First-principles data

According to r2SCAN, tetragonal VW$_8$AlSi$_2$ (P4$_2$/mmc, no. 131) has a ΔE$_f$ of -0.15 eV/atom.
At the r2SCAN level, cubic YZr$_2$Re (Fm$\bar{3}$m, no. 225) shows a ΔE$_f$ of 0.12 eV/atom.